BrCo2K5S4 in I4mm, No. 107 by PET-OMat-S (machine-learned potential) -> heat of formation -0.92 eV atom⁻¹
BiGeRb in P63mc, No. 186 by GAM -> heat of formation -0.10 eV atom⁻¹
RuZn2Zr3 in I4/mmm, No. 139, I4/mmm ordered phase, 56% dissimilar pairs by PBEsol -> heat of formation -0.37 eV atom⁻¹
IrMg3O6 in R-3, No. 148 by revTPSS -> heat of formation -1.82 eV atom⁻¹
Au3Ni5Sn4Zr4 in P-43m, No. 215 by optB88-vdW (remark: doubtful: it includes the strain energy of another functional's geometry) -> heat of formation -0.40 eV atom⁻¹
HgMg3S6Zn2 in P1, No. 1, P1 ordered phase, 47% dissimilar pairs by r²SCAN (remark: doubtful: it includes the strain energy of another functional's geometry) -> heat of formation -1.17 eV atom⁻¹
BaSrCoVO6 in F-43m by TM -> heat of formation -2.44 eV atom⁻¹
GeIr4La2Si3 in P-4m2, No. 115 by LAK (remark: doubtful: it includes the strain energy of another functional's geometry) -> heat of formation -1.05 eV atom⁻¹